Computed values

| Compound | Space group | System | Functional | Remark | ¹⁸³W Fermi contact coupling a_iso [MHz] |
|---|---|---|---|---|---|
| HfZrO4 | #7 | pair made of a W dopant on a Hf site and H at an interstitial site, polar orthorhombic phase, Hf and Zr in alternate (001) planes, charge 0, spin 1/2, about C1 symmetry, nucleus: W with 1 H at 1.65 Å and 7 O at 2.05 to 2.22 Å, part of the defect and with the most spin | DD-PBE0 on HSE06 geometries | transition-metal guests' couplings missed their lab check; much of the isotropic part may be the PAW potential's error; the PAW potential made test molecules' isotropic parts too large; the orbital term is left out, and may be large; the isotropic part lacks core polarization | -231 |
| GaAs | - | W at an interstitial site, charge +2, spin 1, about C3v symmetry, nucleus: W with 4 Ga at 2.56 to 2.69 Å and 6 As at 2.78 to 2.85 Å, part of the defect and with the most spin | HSE06 | transition-metal guests' couplings missed their lab check; much of the isotropic part may be the PAW potential's error; the PAW potential made test molecules' isotropic parts too large; the orbital term is left out, and may be large; the isotropic part lacks core polarization; in a test radical the isotropic part was over 25% off the all-electron value | -68.2 |